- a-InGaZnO4 (cooling rate 3 K/ps), In atom (bonded to 5 O; 2.78 Å from the defect) at an O vacancy (charge +2; the missing O was bonded to 2 In, 1 Ga and 1 Zn; nearest metals Zn at 2.0 Å, In at 2.4 Å, Ga at 2.6 Å, In at 2.8 Å and Zn at 3.2 Å): LAK on r2SCAN geometries (remark: such values missed their lab check, which had only other elements; a learned potential made the glass; the sign means little, as η is near 1) ¹¹⁵In NQCC (C_Q) -252 MHz